Zr6ON2 (space group Pnnm, no. 58); r2SCAN; states at the Fermi level per eV per atom of its element (Zr 4d): 0.86; states at the Fermi level per eV per atom of its element (O 2p): 0.10; states at the Fermi level per eV per atom of its element (N 2p): 0.13
SrSnGe (space group P3m1); r2SCAN; states at the Fermi level per eV per atom of its element (Sr 4d): 0.032; states at the Fermi level per eV per atom of its element (Sn 5s): 0.020; states at the Fermi level per eV per atom of its element (Sn 5p): 0.032; states at the Fermi level per eV per atom of its element (Ge 4s): 0.017; states at the Fermi level per eV per atom of its element (Ge 4p): 0.050
La2Au3ZnSi4 (space group P-4m2, no. 115); r2SCAN; states at the Fermi level per eV per atom of its element (La 5d): 0.26; states at the Fermi level per eV per atom of its element (La 4f): 0.075; states at the Fermi level per eV per atom of its element (Au 5d): 0.077; states at the Fermi level per eV per atom of its element (Zn 3d): 0.010; states at the Fermi level per eV per atom of its element (Si 3p): 0.22
VPt7 (space group I4/mmm); r2SCAN; states at the Fermi level per eV per atom of its element (V 3d): 1.68; states at the Fermi level per eV per atom of its element (Pt 5d): 1.03
CaNiGa2 (space group Cmcm, no. 63); r2SCAN; states at the Fermi level per eV per atom of its element (Ca 3d): 0.34; states at the Fermi level per eV per atom of its element (Ni 3d): 0.42; states at the Fermi level per eV per atom of its element (Ga 4s): 0.049; states at the Fermi level per eV per atom of its element (Ga 4p): 0.40
Ti2MoGe (space group P4/mmm, no. 123); r2SCAN; states at the Fermi level per eV per atom of its element (Ti 3d): 0.62; states at the Fermi level per eV per atom of its element (Mo 4d): 0.29; states at the Fermi level per eV per atom of its element (Ge 4s): 0.014; states at the Fermi level per eV per atom of its element (Ge 4p): 0.19
HfTiNb6 (space group Cmmm); r2SCAN; states at the Fermi level per eV per atom of its element (Hf 5d): 1.28; states at the Fermi level per eV per atom of its element (Ti 3d): 1.74; states at the Fermi level per eV per atom of its element (Nb 4d): 1.21
Pd2CuAl (space group Fm-3m, no. 225); r2SCAN; states at the Fermi level per eV per atom of its element (Pd 4d): 0.29; states at the Fermi level per eV per atom of its element (Cu 3d): 0.11; states at the Fermi level per eV per atom of its element (Al 3p): 0.52
Fe3Ni13 (space group P-6m2, no. 187); r2SCAN; states at the Fermi level per eV per atom of its element (Fe 3d): 0.30; states at the Fermi level per eV per atom of its element (Ni 3d): 0.72
SrCa4Zn2 (space group P21/m, no. 11); r2SCAN; states at the Fermi level per eV per atom of its element (Sr 4d): 0.73; states at the Fermi level per eV per atom of its element (Ca 3d): 0.63; states at the Fermi level per eV per atom of its element (Zn 3d): 0.004
Sr3Sn2N2 (space group P21/m); r2SCAN+rVV10; states at the Fermi level per eV per atom of its element (Sr 4d): 0.12; states at the Fermi level per eV per atom of its element (Sn 5s): 0.014; states at the Fermi level per eV per atom of its element (Sn 5p): 0.38; states at the Fermi level per eV per atom of its element (N 2p): 0.087
MnAu6Al (space group I4/mmm, no. 139); r2SCAN; states at the Fermi level per eV per atom of its element (Mn 3d): 0.31; states at the Fermi level per eV per atom of its element (Au 5d): 0.071; states at the Fermi level per eV per atom of its element (Al 3p): 0.36
RhPdSi (space group F-43m, no. 216); r2SCAN; states at the Fermi level per eV per atom of its element (Rh 4d): 0.56; states at the Fermi level per eV per atom of its element (Pd 4d): 0.24; states at the Fermi level per eV per atom of its element (Si 3p): 0.21
RbIr(PO4)2 (space group R-3, no. 148); r2SCAN; states at the Fermi level per eV per atom of its element (Ir 5d): 1.24; states at the Fermi level per eV per atom of its element (P 3p): 0.015; states at the Fermi level per eV per atom of its element (O 2p): 0.14
Ca3Ga3Si (space group C2/m, no. 12); r2SCAN; states at the Fermi level per eV per atom of its element (Ca 3d): 0.45; states at the Fermi level per eV per atom of its element (Ga 4s): 0.061; states at the Fermi level per eV per atom of its element (Ga 4p): 0.52; states at the Fermi level per eV per atom of its element (Si 3p): 0.27
LaYAuZn (space group F-43m, no. 216); r2SCAN; states at the Fermi level per eV per atom of its element (La 5d): 0.88; states at the Fermi level per eV per atom of its element (La 4f): 0.12; states at the Fermi level per eV per atom of its element (Y 4d): 0.61; states at the Fermi level per eV per atom of its element (Au 5d): 0.095; states at the Fermi level per eV per atom of its element (Zn 3d): 0.008